{"formula": "gaseous Al(iPr)3", "case": "name: triisopropylaluminium", "xc": "G0W0@ωB97X-D3(BJ)//ωB97X-D3(BJ)", "electron binding energy of occupied level 1, numbered downward from the highest with degenerate levels taken together [eV]": 8.8}